{"formula": "CH3CH(CH3)OH* → CH3CH(CH3)O* + H* step on the (0001) facet of Ru precovered with 1.3 DMBD per nm²", "case": "1.59 nm² cell, dmbd: 2,3-dimethylbutadiene", "xc": "r²SCAN+rVV10//rev-vdW-DF2", "remark": "the same calculation in rev-vdW-DF2 missed its lab check on clean surfaces' barriers", "activation energy (Ea) relative to the adsorbed reactant state [eV]": 0.56}
{"formula": "Gd-doped polar orthorhombic HfO2 (Pca2₁) with Gd on 6.25% of cation sites and charge-compensating vacancies on 1.56% of O sites", "case": "film constrained in plane to the (001) net of the polar phase, biaxially strained by 0%, own lowest-energy orientation, alloy modeled by one Hf30Gd2O63 SQS", "xc": "DFT (PBEsol)", "remark": "not checked against measurements", "energy above the polar Pca2_1 film [meV per formula unit]": 0.0}
{"formula": "amorphous In-Ga-Zn-O (In:Ga:Zn = 1:2:1)", "case": "O atom (neighbours Ga at 1.85 Å (which has 4 O), In at 2.01 Å (5 O), In at 2.09 Å (5 O)), quenched, defect-free, sample ID 5, 1 eV broadening applied, energy calibrant: measured ZnO peak", "xc": "LAK with a full core hole on r²SCAN geometries", "remark": "not checked against measurements; a learned potential made the glass", "O K-edge XAS peak cross-section (1st of 3 peaks) [Mb]": 0.91, "O K-edge XAS peak cross-section (peak 2 of 3) [Mb]": 0.84, "O K-edge absorption cross section at the 3rd of 3 peaks [Mb]": 0.42}
{"formula": "In-Ga-O in the amorphous phase (In:Ga at. ratio 1:5)", "case": "Ga atom (bonded to 5 O; 3.05 Å from the defect) at an O vacancy (charge +2; the missing O was bonded to 4 Ga; nearest metals Ga at 2.2 Å, Ga at 2.3 Å, Ga at 3.1 Å, Ga at 3.1 Å and Ga at 3.1 Å)", "xc": "LAK on r²SCAN geometries", "remark": "such values missed their lab check; a learned potential made the glass; includes a lasting rearrangement of the glass; the sign means little, as η is near 1", "C_Q(⁷¹Ga) [MHz]": 21.8}
{"formula": "hexagonal wurtzite Al0.67Sc0.33N(0001) slab between the Si-terminated (111) surfaces of two CoSi2 electrodes shorted together", "case": "8 cation planes thick, ordered alloy with zigzag chains of the rarer cation, fluorite-type CoSi2 strained to fit the film, abrupt single-domain model, polarized from bottom to top, with one N vacancy in the outermost layer at the bottom interface, one per 83 Å², neutral cell, planes counted from the interface that the polarization points away from", "xc": "r²SCAN+rVV10", "remark": "not checked against measurements; an electrode reconstructed", "mean cation Bader charge q_Bader in cation plane 1 [e]": 2.05, "mean cation Bader charge q_Bader in cation plane 2 [e]": 2.23, "mean cation Bader charge q_Bader in cation plane 3 [e]": 2.23, "mean cation Bader charge q_Bader in cation plane 4 [e]": 2.23, "mean cation Bader charge q_Bader in cation plane 5 [e]": 2.23, "mean cation Bader charge q_Bader in cation plane 6 [e]": 2.23}
{"formula": "α-Al2O3", "case": "complex formed by a substitutional yttrium impurity at the aluminum site and a substitutional zinc impurity at the aluminum site (YAl–ZnAl), defect charge of -1", "xc": "r2SCAN meta-GGA", "mean QTAIM charge q(O) of 2 atoms 1.5 Å from the centre of the defect [e]": -1.54, "Bader charge on a single O atom at 2.3 Å from the defect centre [e]": -1.64, "Bader charge on a single O atom at 2.4 Å from the defect centre [e]": -1.64, "Bader charge on a single O atom at 2.6 Å from the defect centre [e]": -1.59, "Bader charge on a single Al atom at 2.7 Å from the defect centre [e]": 2.52, "Bader charge on a single O atom at 2.8 Å from the defect centre [e]": -1.62}
{"formula": "an adlayer of Cp on Al-terminated D023-ZrAl3(110)", "case": "2.45 nm² cell", "xc": "r²SCAN+rVV10//rev-vdW-DF2", "remark": "not checked against measurements", "average formation energy per adsorbed species at 0.4 per square nanometre, relative to CH4 and H2 in the gas phase [eV]": 5.60, "average formation energy per adsorbed species at 0.8 per square nanometre, relative to CH4 and H2 in the gas phase [eV]": 5.60, "average formation energy per adsorbed species at 2.0 per square nanometre, relative to CH4 and H2 in the gas phase [eV]": 5.64, "average formation energy per adsorbed species at 2.4 per square nanometre, relative to CH4 and H2 in the gas phase [eV]": 5.70, "average formation energy per adsorbed species at 2.9 per square nanometre, relative to CH4 and H2 in the gas phase [eV]": 5.77, "average formation energy per adsorbed species at 3.3 per square nanometre, relative to CH4 and H2 in the gas phase [eV]": 5.89}
{"formula": "In-Ga-O in the amorphous phase (In:Ga at. ratio 2:1)", "case": "Ga atom (bonded to 6 O; to 4 O without the defect; 3.72 Å from the defect) at interstitial H (charge -1; as H on metal; nearest metals In at 1.8 Å, In at 2.0 Å, Ga at 2.4 Å, Ga at 3.3 Å and Ga at 3.6 Å)", "xc": "LAK on r²SCAN geometries", "remark": "such values missed their lab check; a learned potential made the glass; usually not the lowest form at this charge", "C_Q(⁷¹Ga) [MHz]": 18.9}
{"formula": "clean Co(0001)", "case": "surface Co atom (bonded to 9 Co, and to Ti of the adsorbate; 0.2 Å below the adsorbate-free surface's top heavy atom) beside intact adsorbed TiCl4, at a coverage of 1.19/nm²", "xc": "PBEsol ΔSCF on r²SCAN+rVV10 geometries", "remark": "its lab check passed, but had no case like this; its calibration, in a metal, may not carry over; about the mean of a spin-split line", "Co 2p3/2 BE (vs. EF, one-point calibration to experiment) [eV]": 778.50}
{"formula": "hexagonal BN", "case": "complex formed by a substitutional aluminum impurity at the boron site and a nitrogen-on-boron antisite defect (AlB–NB), at the measured lattice, charge -1, spin 1/2, about C1 symmetry, nucleus: B with 3 N at 1.48 to 1.50 Å, with the most spin", "xc": "HSE06 hybrid DFT", "remark": "this charge is never the stable one; a lower, rearranged state exists; in a test radical the isotropic part was over 25% off the all-electron value", "a_iso(¹¹B) [MHz]": 43.5, "axial part b of the boron-11 hyperfine tensor (where A∥ = a + 2b) [MHz]": 20.0}
{"formula": "α-cristobalite SiO2(101) with a single-silanol density of 4.9 nm⁻²", "case": "band of the symmetric N-C stretch of CH3 bonded to N (3 modes per cell) at the reacting site after the step Hf-O-H* + Zr(NMe2)4 → Hf-O-Zr(NMe2)3* + HNMe2 (earlier: HfCl4 binds at O-H and loses Cl as HCl, then H2O replaces the grafted group's Cl with OH, releasing HCl (three times)), computational cell 1.6 nm² in area", "xc": "r²SCAN+rVV10", "remark": "such values missed their lab check in r2SCAN+rVV10; the product may have lower forms", "harmonic freq. (intensity-weighted avg.) [cm⁻¹]": 971, "harmonic vibrational frequency upon H-to-D isotopic substitution [cm⁻¹]": 840}
{"formula": "4H-CSi", "case": "substitutional palladium impurity at the silicon site (PdSi), 4H polytype, charge -2, spin 1, on the hexagonal site of Si, about C3v symmetry, nucleus: Si with 4 C at 1.81 to 1.91 Å, 3.1 Å from the atom with the most spin, mean of 3 alike", "xc": "PBEsol on HSE06 geometries", "remark": "the ground state is unsure; the isotropic part lacks core polarization", "²⁹Si a_iso [MHz]": 4.59, "²⁹Si anisotropic hyperfine parameter b (with A∥ = a + 2b) [MHz]": -0.30}
{"formula": "cubic O3Y2", "sg": "Ia-3", "case": "substitutional titanium impurity at the yttrium site (TiY), lowest-energy configuration for each charge state", "xc": "r2SCAN meta-GGA", "remark": "not checked against measurements", "lowest principal value of the force dipole tensor at defect charge q = +1, Fermi level at the top of the valence band (positive when it dilates the crystal) [eV]": -15.2, "intermediate principal value of the elastic dipole tensor (positive = expansive) for charge state +1, Fermi level at the VBM [eV]": -15.2, "largest elastic dipole eigenvalue at charge +1, Fermi energy at the valence-band maximum (positive if the lattice expands) [eV]": -11.6}
{"formula": "bare, unpassivated (-111) surface of the monoclinic polymorph of ZrO2", "case": "I atom (bonded to Hf) of intact adsorbed HfI4, at a coverage of 0.75/nm²", "xc": "r²SCAN on r²SCAN+rVV10 geometries", "Bader effective charge of iodine in the ground state [e]": -0.56, "final-state partial charge on I from Bader analysis, including the charge of the core hole [e]": 0.12, "number of electrons gained by the adsorbate on core-hole formation from Bader analysis, which overestimates the charge transfer": 0.24}
{"formula": "adsorbed Ni monomer at a type-B step (triangular microfacet) on Ag(111)", "xc": "DFT (PBEsol)", "remark": "the same calculation in r2SCAN+rVV10 missed its lab check on metal adatoms", "adatom adsorption energy at the lower step edge, referenced to the isolated atom (negative if bound) [eV]": -3.894}
{"formula": "CoSi2", "sg": "Fm-3m", "case": "fluorine in an interstitial position (F_i), in 1 bar HF + 1 bar H2, provided no compound precipitates", "xc": "PBEsol on rescaled r²SCAN geometries", "remark": "not checked against measurements", "log₁₀ solubility of F (F/host atomic ratio) at 100 °C": -32.5, "log₁₀ solubility of F (F/host atomic ratio) at 400 °C": -19.4, "log₁₀ solubility of F (F/host atomic ratio) at 800 °C": -13.2}